DFT results

Cu₂CaSrP₂ (#164)
functional: PET-OMAD-S (machine-learned potential)
cell volume per atom: 19 Å^3/atom

IrRh3 (I4/mmm)
functional: r²SCAN
cell volume per atom: 14 Å^3/atom

Sc₈C₂N₂Se₃S (#12)
functional: GGA-PBEsol
cell volume per atom: 15 Å^3/atom

InGaAl2BSb5 (Cm)
functional: GGA-PBEsol
cell volume per atom: 28 Å^3/atom